At the HSE06 level, Sc6Al2CO in Fm-3m, #225 shows a density of states within about 0.4 eV of the Fermi energy of 0.385 states/eV per atom.

At the PBEsol level, Sn substituting for Cu in Au2CuAlTe4 in I-42m (1 in 4) shows a density of states within about 0.4 eV of the Fermi energy of 0.449 states/eV per atom.

At the PBEsol level, S(Cl) (next to 1 Cu) in Cs2PdCuCl6 in I4/mmm, #139 (substitution level 1/24) shows a density of states within about 0.4 eV of the Fermi energy of 0.318 states/eV per atom.

At the PBEsol level, Pt5Ga3 in Pbam shows a density of states within about 0.4 eV of the Fermi energy of 0.300 states/eV per atom, an isotropic shear modulus μ (Hill approximation) of 54.46 GPa, an isotropic Young's modulus in the Voigt–Reuss–Hill (VRH) scheme of 150.6 GPa, a VRH Poisson's ratio of 0.383, an aggregate compressional wave velocity VP of 4.139 km s⁻¹ and a speed of sound (shear waves, polycrystal) of 1.803 km s⁻¹.

At the HLE17 level, Ag2Cu in P4/mmm, #123 shows a density of states within about 0.4 eV of the Fermi energy of 0.245 states/eV per atom.

At the HSE06 level, Ru2RhCo3Al6 in Pm shows a density of states within about 0.4 eV of the Fermi energy of 0.181 states/eV per atom.

At the HSEsol level, Fe(Cu) (14-fold site) in WRuCu2Al6 in C2, #5 (substitution level 1/6) shows a density of states within about 0.4 eV of the Fermi energy of 0.327 states/eV per atom.

At the HSE06 level, Ni8SnAs2 in P-1, #2 shows a density of states within about 0.4 eV of the Fermi energy of 0.381 states/eV per atom.

According to HSE06, La2Cr2C3 in C2/m, #12 has a density of states within about 0.4 eV of the Fermi energy of 0.453 states/eV per atom.

At the PBEsol level, L10 VIr shows a density of states within about 0.4 eV of the Fermi energy of 1.069 states/eV per atom.

According to r2SCAN, Pb substituting for In in Ca2PdIn in P4/mmm (1 in 8) has a density of states within about 0.4 eV of the Fermi energy of 0.472 states/eV per atom.

At the PBEsol level, Pd(Rh) in Mg5RhAg in P4/mmm, #123 (substitution level 1/4) shows a density of states within about 0.4 eV of the Fermi energy of 0.416 states/eV per atom.

At the r2SCAN level, Zn substituting for Sn in Rh3Sn in Pm-3m (1 in 8) shows a density of states within about 0.4 eV of the Fermi energy of 0.982 states/eV per atom.

At the optB88-vdW level, Na substituting for Ni in NiSi2 in Fm-3m (1 in 8) shows a density of states within about 0.4 eV of the Fermi energy of 0.289 states/eV per atom.

According to PBEsol, SrY3In4 in P4/mmm, #123 has a density of states within about 0.4 eV of the Fermi energy of 0.604 states/eV per atom.

At the r2SCAN level, neutral In(Co) in LaCoIn5 in P4/mmm, #123 (calculated in a cell of 28 atoms) shows a density of states within about 0.4 eV of the Fermi energy of 0.449 states/eV per atom.